First-principles data

BaCa2RhO5 [Immm, orthorhombic]
functional: DFT (r2SCAN)
net magnetic moment μ: 0.00 μB/atom

Fe2Si [P-3m1, trigonal]
functional: r2SCAN+rVV10
net magnetic moment μ: 0.00 μB/atom

Ca2MgCl6 [C2/m]
functional: r2SCAN+U+rVV10
net magnetic moment μ: 0.00 μB/atom

ThUC2 [R-3m, rhombohedral]
functional: DFT (r2SCAN)
remark: the magnetic order is undecided
net magnetic moment μ: 0.00 μB/atom

Cu2MnTi3Se8 [R-3m, rhombohedral]
functional: DFT (r2SCAN)
net magnetic moment μ: 0.35 μB/atom

K3As [P63/mmc, hexagonal]
functional: HSE06+D3
net magnetic moment μ: 0.00 μB/atom

SrBe13 [Fm-3c]
functional: DFT (r2SCAN)
net magnetic moment μ: 0.00 μB/atom

Tm10In3Sb3 [P-62m, hexagonal]
functional: r2SCAN+rVV10
remark: 4f moments left out; the magnetic order is undecided
net magnetic moment μ: 0.06 μB/atom

Hf2AuSb3 [P-4m2]
functional: DFT (r2SCAN)
net magnetic moment μ: 0.00 μB/atom

Nd2O2Se [P-3m1, trigonal]
functional: HSE06+D3
remark: 4f moments left out
net magnetic moment μ: 0.00 μB/atom

Y4Sb3Se [Cmmm, orthorhombic]
functional: DFT (r2SCAN)
net magnetic moment μ: 0.00 μB/atom

GaSn2Bi [I-42d, tetragonal]
functional: r2SCAN+rVV10
net magnetic moment μ: 0.00 μB/atom

Fe11O12 [P-1, triclinic]
functional: r2SCAN+U
net magnetic moment μ: 0.00 μB/atom

Zr2Ga3 [Fdd2, orthorhombic]
functional: DFT (r2SCAN)
net magnetic moment μ: 0.00 μB/atom

Sc5N4 [R-3m, rhombohedral]
functional: DFT (r2SCAN)
net magnetic moment μ: 0.00 μB/atom

BaRhIn4 [Pmma]
functional: DFT (r2SCAN)
net magnetic moment μ: 0.00 μB/atom